Calculated properties

When a neutral germanium-on-tin antisite (GeSn) in Sn₂GeSiO₈ in C2 (simulation box of 24 atoms) is calculated with HSE06@PBE, the calculated largest eigenvalue gap in the neighborhood of the Fermi level is 4.640 eV and the calculated HOMO-LUMO gap is 4.640 eV. When a phosphorus substitutional on oxygen (PO) (site 1 of 4) in Y₂TaNbO₈ in C2 (1 out of 16) is calculated with r2SCAN meta-GGA, the calculated largest eigenvalue gap in the neighborhood of the Fermi level is 1.292 eV and the calculated HOMO-LUMO gap is 0.936 eV. When a zirconium substitutional on scandium (ZrSc) (site 3 of 5) in Sc₇InN₈ in P2/m (7.14% Zr substitution) is calculated with GGA-PBE, the calculated largest eigenvalue gap in the neighborhood of the Fermi level is 0.362 eV and the calculated HOMO-LUMO gap is 0.000 eV. When pyrite-type osmium disulfide in Pa-3 is calculated with HSE06 hybrid DFT, the calculated largest eigenvalue gap in the neighborhood of the Fermi level is 0.677 eV and the calculated HOMO-LUMO gap is 0.677 eV. Experimentally, OsS2 (Pa-3) has an optical gap of 2.0 eV (pyrite, polycrystal). We ran HSE06 hybrid DFT on an indium substitutional on magnesium (InMg) in MgZnCl₄ in C2/m (biaxially strained by +1.6% in (100) (hexagonal {0001}), doped at 1 in 6) and found that its calculated largest eigenvalue gap in the neighborhood of the Fermi level is 3.176 eV, its calculated HOMO-LUMO gap is 1.145 eV, its total spin moment per cell is 1 μ_B and its maximum site-projected spin moment is 0.340 μ_B. We ran PW91 on a neutral cesium vacancy (VCs) in CsBC₇ in Amm2 (simulation box of 36 atoms) and found that its calculated largest eigenvalue gap in the neighborhood of the Fermi level is 0.482 eV and its calculated HOMO-LUMO gap is 0.000 eV. We ran HSE06@PBE on Se substituting for S in S in P3121 (1 in 27) and found that its calculated largest eigenvalue gap in the neighborhood of the Fermi level is 3.481 eV and its calculated HOMO-LUMO gap is 3.481 eV. Experimentally, undoped S (Fddd) has a band gap of 2.65 eV (298 K). When a neutral N vacancy (next to 1 Al and 3 Sc) in ScAl2N3 in P3m1 (24-atom cell) is calculated with GGA-PBE (remark: doubtful: the moment doesn't fit the electron count, so bands are partly filled on this k-mesh), the calculated largest eigenvalue gap in the neighborhood of the Fermi level is 0.831 eV and the calculated HOMO-LUMO gap is 0.000 eV. We ran revPBE+D3(BJ) on a magnesium substitutional on copper (MgCu) in LaCuOS (lanthanum copper oxysulfide) in Cmme (biaxial ε∥ = +0.5% on (110), 25% Mg) (remark: doubtful: the moment doesn't fit the electron count, so bands are partly filled on this k-mesh) and found that its calculated largest eigenvalue gap in the neighborhood of the Fermi level is 1.882 eV and its calculated HOMO-LUMO gap is 0.000 eV. As measured, undoped LaCuOS (P4/nmm) has a band gap of 3.1 eV (298 K). When tetragonal SrHfO3 in I4/mcm is calculated with HSE06@PBE, the calculated largest eigenvalue gap in the neighborhood of the Fermi level is 5.835 eV and the calculated HOMO-LUMO gap is 5.835 eV. Measurements on SrHfO3 (cubic perovskite, Pm-3m) find a band gap of 6.1 eV. We ran PW91 on a neutral aluminum vacancy (VAl) in GaAlN₂ in P3m1 (simulation box of 36 atoms) and found that its calculated largest eigenvalue gap in the neighborhood of the Fermi level is 2.007 eV and its calculated HOMO-LUMO gap is 0.255 eV. When a neutral sulfur vacancy (VS) in Mg₄S₂SeTe in Cmmm (simulation box of 32 atoms) is calculated with B3LYP, the calculated largest eigenvalue gap in the neighborhood of the Fermi level is 1.100 eV and the calculated HOMO-LUMO gap is 0.800 eV.